Simulation summary

PBEsol predicts that the orthorhombic HfGe2(001) surface (space group Cmcm) (5.6 Å thick layer) has a mean distance to the nearest neighbour of 2.643 Å, a distance between the film's outermost nuclei of 3.951 Å and a shortest distance between two atoms of 2.526 Å.

In the lab, Al0.25Ga0.25In0.5P (alloy, F-43m) shows a band gap of 2.25 eV (disordered alloy, at direct-indirect crossover composition). LDA predicts that In2GaAlP4 (space group P3m1) has a theoretical band gap of 0.52 eV.

SevenNet-0 (machine-learned potential) predicts that Cd_Al (site 2 of 2) in trigonal Al3GaAs4 (space group P-3m1) (1 out of 12) has a substitution energy of 0.61 eV.

PBE predicts that a neutral K vacancy in CsKBr2 (space group R-3m) (28-atom cell) has a net spin moment of the cell of 0.997 μB and a largest spin moment on one atom of 0.081 μB.

Measurements on undoped GeO2 (hexagonal, quartz type, P3121) find a band gap of 6.6 eV. r²SCAN+D3(BJ) gives H substituting for O in α-quartz GeO2 (space group P3121) (1 in 18) a theoretical widest gap near the Fermi level of 2.262 eV and a theoretical gap between filled and empty levels of 1.068 eV.

PW91 gives the (100) surface of β-Ga2O3 (space group C2/m) (11.9 Å film) an ionization energy of 7.06 eV.

r²SCAN+D4 predicts that Si_Al (site 2 of 4) in trigonal Al2InN3 (space group P3m1) (1 out of 12) (remark: doubtful: it includes the strain energy of another functional's geometry) has a substitution energy of 1.89 eV.

PBE gives Ga_Zn in tetragonal ZnPtY2 (space group P4/mmm) (doped with 25% gallium) a density of states within about 0.4 eV of the Fermi level of 0.605 states/eV per atom.

r2SCAN gives orthorhombic InScN2 (space group Pmn21) a lattice constant a of 3.502 Å, a lattice constant b of 6.940 Å and a lattice constant c of 4.933 Å.

PBEsol gives trigonal Ga2InScO6 (space group P-3m1) an electron effective mass of 0.30 electron masses.

HSE06@PBE predicts that a (0001) thin film of Mg2CaSb2 (thickness ≈ 8 Å, Pb substituted for the outermost Mg) (remark: doubtful: the gap is so narrow that the bands may be crossed or inverted) has a theoretical band gap of 0.14 eV.

PBE predicts that a neutral Li vacancy in LiSrTiH6 (space group F-43m) (36-atom cell) has a net spin moment of the cell of 3 μB and a largest spin moment on one atom of 0.640 μB.

rev-vdW-DF2 gives a neutral W vacancy (next to 4 Nb and 4 W) in Nb2W3 (space group I4/mmm) (25-atom cell) a density of states within about 0.4 eV of the Fermi level of 0.681 states/eV per atom.

PBEsol gives the (11-20) surface of Cs2SnF6 (space group P-3m1) (6.3 Å film) an ionization energy of 7.70 eV.

PBEsol+D3(BJ) predicts that neutral Mg_Zn (site 5 of 5) in trigonal Zn5MgO6 (space group P3m1) (periodic cell with 36 atoms) has a theoretical widest gap near the Fermi level of 1.230 eV and a theoretical gap between filled and empty levels of 1.230 eV.

PBE predicts that tetragonal Cd6Ca2SiGe (space group P4mm) has a density of states within about 0.4 eV of the Fermi level of 0.388 states/eV per atom.